Y$_{3}$Rh$_{2}$Pt (P4/mmm)
functional: HSE06 hybrid DFT
remark: doubtful
DOS within ~0.2 eV of E$_{F}$: 0.406 states/eV per atom

Ba$_{2}$CdH$_{6}$ (I4/mmm)
functional: SevenNet-l3i5 (machine-learned potential)
remark: without LO-TO splitting
highest optical phonon frequency at Γ: 1107 cm-1

SrHfTeO$_{6}$ (P312)
functional: mTASK
remark: doubtful
hole conductivity effective mass (directional harmonic mean): 5.437 mₑ

Hg2BiSbO6 (R-3)
functional: r2SCAN meta-GGA
mass density: 9.772 g/cc
average distance from each atom to its closest neighbor: 2.080 Å
unit-cell parameter a: 5.781 Å
c-axis length: 14.58 Å
mean bond length between the Hg site and its 3 nearest neighbours: 2.217 Å

ordered CuBr$_{0.5}$I$_{0.5}$, sheet
functional: DFT (PBEsol)
remark: doubtful
ionization energy: 4.89 eV

HgB$_{2}$GeO$_{6}$ (R$\bar{3}$)
functional: HLE16
average electron effective mass: 0.54 mₑ

NbSn (Pm$\bar{3}$m)
functional: PET-OMat-S (machine-learned potential)
relative total energy (I4/mmm phase taken as zero): 143.9 meV atom⁻¹

MgInGaSiO$_{6}$ (R3)
functional: MACE-MPA-0 (machine-learned potential)
single-crystal elastic constant C44: 76.82 GPa
Poisson's ratio from the Hill-averaged bulk and shear moduli: 0.278
aggregate compressional wave velocity V$_{P}$: 7.280 km/s
polycrystalline shear wave velocity: 4.038 km/s
Debye temperature from elastic constants: 617.5 K